DFT results

1. H-elimination step cyclo[C(CH₂CH₃)CH₂CH₂CH₂CHCH]* → cyclo[C(CH₂CH₃)CH₂CH₂CHCHCH]* + H* on an Ru(10-15) slab: RPBE//rev-vdW-DF2 activation barrier from the adsorbed reactant 0.29 eV
2. GaN (P63mc) with Si on 1.39% of the Ga sites (6.1×10²⁰ cm⁻³), periodic array of neutral dopants, at the undoped r2SCAN lattice, no spin-orbit coupling: r2SCAN meta-GGA (remark: not checked against measurements) shift on doping of the lowest level into which the valence band edge splits -0.359 eV, spectral weight of the lowest level into which the valence band edge splits 8 %, shift on doping of the second-lowest level into which the valence band edge splits -0.005 eV, spectral weight of the second-lowest level into which the valence band edge splits 89 %
3. corundum (Al₂O₃), substitutional S impurity at the O site (S_O), net spin 1 μB at charge +3 and 0 μB at charge +2, in a metastable form at charge +3: DD-r²SCAN (remark: one charge is never the lowest (negative U); such values missed their lab check) relaxation energy (charge +3, from the geometry of charge +2) 1.50 eV, Huang Rhys factor (charge +3, from the geometry of charge +2) 32, effective phonon energy (charge +3, along the +3/+2 configuration coordinate) 39 meV, relaxation energy (charge +2, from the geometry of charge +3) 2.11 eV, Huang Rhys factor (charge +2, from the geometry of charge +3) 42, effective phonon energy (charge +2, along the +3/+2 configuration coordinate) 45 meV
4. Si(100)-2×1 saturated with one NH₂ and one H per dimer (NH₂ groups aligned on one side of the row), band of the symmetric N-H stretch of weakly hydrogen-bonded NH2 bonded to Si (one mode per cell) at the reacting site after the step N-H* + SiMe3(NMe2) → N-SiMe3* + HNMe2, 1.2 nm² cell: rev-vdW-DF2 (remark: the product may have lower forms) harmonic wavenumber 3380 cm-1
5. rutile TiO₂, vacant O site complexed with a substitutional Al impurity at the Ti site (Va_O–Al_Ti), charge 0, spin 1/2, about C1 symmetry, nucleus: Ti with 6 O at 1.86 to 2.04 Å, 2.8 Å from the atom with the most spin: HSE06 hybrid DFT (remark: hardly checked against measurements for such a metal; much of the isotropic part may be the PAW potential's error; the orbital term is left out, and may be large) isotropic ⁴⁷Ti hyperfine coupling a 5.17 MHz
6. W_6 cluster adsorbed on bare tetragonal W₂N(001) adopting the β-Mo₂N structure, unreacted with the surface: r²SCAN+rVV10 (remark: this method missed its lab check; a larger cell may hold a lower, longer shape; rests on an intact structure that is metastable against reacting with the surface; the slab's magnetism may be an artefact; the surface is metastable, as it has a lower form) energy of the heaped or upright form less the flat-lying form -0.03 eV
7. gaseous GeCl2(PH3), name: dichloro(phosphine)germanium: CCSD(T)//ωB97X-D3(BJ) (remark: not checked against measurements) vertical ionization energy 9.31 eV, adiabatic ionization energy 8.63 eV, adiabatic electron affinity (the anion is in loosely held pieces) 1.25 eV, anion vertical detachment energy (the anion is in loosely held pieces) 1.80 eV
8. neutral Cr atom interacting with a neutral Nb atom in vacuum, lowest electronic state found, the interaction energy over the bare nuclei's repulsion: scalar-relativistic r²SCAN (remark: not checked against measurements) screening function (1.2 Å apart) 0.00260, screening function (1.3 Å apart) 0.00146, screening function (1.4 Å apart) 0.000727, screening function (1.5 Å apart) 0.000280, screening function (1.6 Å apart) 4.23e-05, screening function (1.8 Å apart) -0.000170
9. m-HfO₂, Fe in an interstitial position (Feᵢ), charge 0, spin 1, about C1 symmetry, nucleus: O with 4 Hf at 2.16 to 2.32 Å and 1 Fe at 2.41 Å, 2.41 Å from the atom with the most spin: HSE06 hybrid DFT isotropic ¹⁷O hyperfine coupling a -15.0 MHz, axial ¹⁷O hyperfine coupling b (A∥ = a + 2b) -3.20 MHz, net spin on the atom (in its Voronoi cell) 0.028 electrons, net s spin on the atom (in its PAW sphere) 0.003 electrons, net p spin on the atom (in its PAW sphere) 0.027 electrons
10. clean SnO₂(110) (rutile), top Sn atom (originally bonded to 5 O) carrying 4 OCH3 (the surface has 4 H on its O atoms), 1.29 nm² cell: r²SCAN+rVV10 (remark: a state may be metastable; sensitive to the slab's thickness) Bader charge of the Sn atom 2.51 e, total Bader charge of the ligands -2.49 e, outward displacement of the Sn atom 2.79 Å, length of the Sn atom's shortest bond to the surface 2.07 Å, number of the Sn atom's remaining bonds to the surface 2
11. amorphous In-Ga oxide (In:Ga = 1:5), O atom (bonded to 3 Ga; 2.91 Å from the defect) at an O vacancy holding two H (charge 0; as two H on metals; the missing O was bonded to 3 Ga; nearest metals Ga at 2.0 Å, Ga at 2.0 Å, Ga at 2.5 Å, Ga at 3.2 Å and Ga at 3.6 Å): LAK on r²SCAN geometries (remark: such values missed their lab check; a learned potential made the glass) quadrupole coupling C_Q of ¹⁷O 4.47 MHz
12. decomposition of surface-bound BN to B* and N* on Si-terminated C54 TiSi₂ (111): optB88-vdW//rev-vdW-DF2 (remark: the same calculation in rev-vdW-DF2 missed its lab check; the surface itself rearranges; the barrier may be too low, as DFT didn't follow the whole path) activation barrier from the adsorbed reactant 1.28 eV
13. solid Ga(C8H20N3)Cl2 (C8H20N3 has SMILES CN(C)CC[N-]CCN(C)C), molecular crystal, space group P21/c, 4 formula units per primitive cell, an ordered model of a disordered crystal: rev-vdW-DF2 mean Ga-Cl bond length 2.249 Å, mean Ga-N bond length 2.111 Å, shortest intermolecular H-H contact 2.08 Å, shortest intermolecular C-H contact 2.69 Å, shortest intermolecular Cl-H contact 2.76 Å
14. ABC-type thermal ALD of Ir on Ir(111) (A = Ir(acac)3, B = NH₃, C = H₂), doses: 10 Pa for 2 s then 100 Pa for 10 s then 100 Pa for 10 s, with 5 s purges, acac: acetylacetonate: a mean-field microkinetic model on optB88-vdW//rev-vdW-DF2 (worse than guessing on published processes) (remark: this model missed its lab check; the model has no sink for the precursor's carbon, so any that stays limits growth; no growth of Ir, with solid C favoured; that may be false, as this functional puts deposition too far uphill) net Ir growth per cycle (100 °C) 0.00 atoms/nm²
15. oxygen vacancy near the Al₂O₃/Si(001) interface, 0.2 Å into the amorphous Al2O3 from interface 1, the upper (001) face of Si against Al2O3, total charge 0, reaction: among the atoms of the O vacancy + H2, a step that breaks Si-Si, Al-O, O-Al, O-Al and H-H and forms Si-H, Si-H, Si-H and Al-H: r2SCAN meta-GGA (remark: one path at one site in one model; not checked against measurements) energy of the initial state relative to the neutral site alone and H2 in the gas 0.24 eV, energy of the final state relative to the neutral site alone and H2 in the gas 0.78 eV
16. antipolar orthorhombic (Pbca) HfO2 with Mg on 3.12% of the cation sites and compensating vacancies on 1.56% of the O sites, clamped to the polar phase's (001) plane at -1% biaxial strain, in its own lowest orientation, one quasi-random Hf31MgO63 cell: r2SCAN meta-GGA (remark: not checked against measurements) energy relative to the polar Pca21 film -18.7 meV per formula unit
17. the gas-phase oxidative addition MoCp(CO)(NO) + CH3CH2I → Mo(C2H5)CpI(CO)(NO): ωB97X-D3(BJ) Hirshfeld charge on the Mo in the product 0.44 e
18. the aqueous half-reaction [Fe(NO3)(H2O)5]²⁺ + e⁻ ⇌ [Fe(NO3)(H2O)5]⁺, ligand, in any protonation state: nitrate: PBE0-D3(BJ)/SMD//B3LYP-D4 with 12 explicit outer waters (remark: the method's mean absolute error on like measurements is 0.19 V) standard reduction potential vs SHE 0.90 V
19. pristine Rh(111), ordered monolayer of the thiol C18H38S (R-SH → RS* + ½ H2, R = octadecyl), 4.02 molecules per nm², 1 per cell: r²SCAN+rVV10 on rev-vdW-DF2 geometries (remark: not checked against measurements) reaction energy per molecule (from the uncoated surface and the gas, negative if favourable) -3.74 eV, work function of the uncoated surface 5.24 eV
20. model SiOCH: methylated a-SiO₂, 2.8 Si-CH₃ nm⁻², 1.4 OH nm⁻², dichlorobis(cyclopentadienyl)hafnium adsorbed, 1.45 nm² cell, gas at 10 Pa: transition-state theory on r²SCAN+rVV10 (remark: not checked against measurements; one patch of a glass that a learned potential made; the slab may have a lower form) log10 of the equilibrium fractional coverage by the intact molecule, ignoring reactions (250 °C) -6.6
21. In-Ga-Zn oxide (amorphous, 4:2:3 metal atomic ratio), O atom (bonded to 1 Ga and 2 Zn; 3.69 Å from the defect) at interstitial H (charge -1; as a hydroxyl; nearest metals Zn at 2.4 Å, Zn at 2.4 Å, Ga at 2.5 Å, Zn at 2.6 Å and Ga at 2.8 Å): r2SCAN meta-GGA (remark: not checked against measurements; a learned potential made the glass; it may ionize in a larger cell; metals trap two of the electrons, and in HSE06 such forms are almost never as stable as charge +1; without the cell's charged background, about 0.2 eV higher per unit of positive charge; with the core hole its sign may differ) initial-state O 1s binding-energy shift (relative to its element's mean in the defect-free film) -0.45 eV, initial-state O 1s binding-energy shift (relative to the same atom without the defect) -0.04 eV
22. a-Al₂O₃ on a-InGaZnO₄, Al atom (bonded to 3 O at 1.75 to 1.79 Å and 1 N at 1.85 Å; bonded to the added N; 3.7 Å into the amorphous Al2O3 from the interface) at an O vacancy with added N (charge -1; 2.6 Å into the amorphous Al2O3 from the interface) in a stack: r²SCAN ΔSCF on HSE06 geometries (remark: atoms' shifts narrowly missed their lab check; one small model of the interface; includes a wider rearrangement of the stack; the frozen core made Al's shifts 12% off in test molecules) core-level Al 2p binding-energy shift (relative to the mean line inside the amorphous Al2O3 without the defect) -0.77 eV
23. NiSi (space group Pnma, no. 62), H atoms randomly occupying interstitial sites, 12.0 per 100 lattice sites, atoms at rest, averaged over directions: LDA + Kubo-Greenwood on PBEsol geometries (remark: not checked against measurements; over 15% unsure, as the sampled cells differ; the extrapolation to zero broadening is over 20% unsure) residual resistivity 8.9 μΩ cm, residual resistivity per defect concentration 0.74 μΩ cm per % of sites
24. antiperovskite Ti₃AlC, r2SCAN structure: r²SCAN + Boltzmann transport with a constant mean free path (remark: this method missed its lab check; the lattice has imaginary phonons at 295 K in one or more functionals) ordinary weak-field Hall coefficient at 295 K (negative if electron-like) 2.19 ×10⁻¹⁰ m³/C